{"formula": "SrHfO₃", "sg": "P4mm", "case": "at 10 GPa", "xc": "RPBE+SOC", "remark": "doubtful: it includes the strain energy of another functional's geometry", "ΔH relative to R3m [meV atom⁻¹]": -0.020}
{"formula": "WS₂", "sg": "P6₃/mmc", "case": "at 3 GPa", "xc": "GFN1-xTB (tight binding)", "ΔH relative to R3m [meV atom⁻¹]": 3.67}
{"formula": "ZnS", "sg": "F4̄3m", "case": "at 12 GPa", "xc": "PBE+D3(BJ)", "remark": "doubtful: it includes the strain energy of another functional's geometry", "ΔH relative to R3m [meV atom⁻¹]": -1.94}
{"formula": "orthorhombic ZnSiN2", "sg": "Pna21", "case": "at 5 GPa", "xc": "PET-OMat-S (machine-learned potential)", "ΔH relative to R3m [meV atom⁻¹]": -313.2}
{"formula": "Li₂MnV₃O₈", "sg": "R3m", "case": "relaxed from R3 at 2 GPa", "xc": "AM05+U", "remark": "doubtful: it includes the strain energy of another functional's geometry", "ΔH relative to R3m [meV atom⁻¹]": 0.050}
{"formula": "NaTaS₃", "sg": "C2/m", "case": "at 2 GPa", "xc": "MACE-MPA-0 (machine-learned potential)", "ΔH relative to R3m [meV atom⁻¹]": -147.1}